Computed values

compound  symmetry  system  functional  N↑ − N↓ in the atom's Voronoi cell [electrons]
monoclinic HfO₂  P2₁/c  missing oxygen atom complexed with a niobium atom occupying a hafnium lattice site, charge +2, spin 1/2, on the O site with 3 Hf at a mean 2.08 Å, about C1 symmetry, nucleus: Hf with 7 O at 2.04 to 2.30 Å, 3.48 Å from the atom with the most spin  PBEsol on HSE06 geometries  0.006